DFT results

| compound | functional | remark | rate per path of hopping in the second easiest direction (25 °C) [s⁻¹] | rate per path of hopping in the second easiest direction (100 °C) [s⁻¹] | rate per path of hopping in the second easiest direction (250 °C) [s⁻¹] | rate per path of hopping in the second easiest direction (400 °C) [s⁻¹] |
|---|---|---|---|---|---|---|
| single In adatom on clean GaN(101̄0) | transition-state theory on rev-vdW-DF2 | the same calculation in r2SCAN+rVV10 missed its lab check on barriers; the prefactor is assumed, and may be tenfold off | 0.068 | 54 | 120000 | 9.2e+06 |
| one Bi adatom on Cl/Si(100)-(2×1) with Cl–Si–Si–Cl dimers | transition-state theory on rev-vdW-DF2 with r2SCAN+rVV10's prefactor | the same calculation in r2SCAN+rVV10 missed its lab check on barriers; the adatom is metastable, as it's lower once it enters or rearranges the surface; the prefactor is assumed, and may be tenfold off; only a scale, as the barrier is under 3 kT | 5.1e+10 | 7.6e+10 | 1.2e+11 | 1.5e+11 |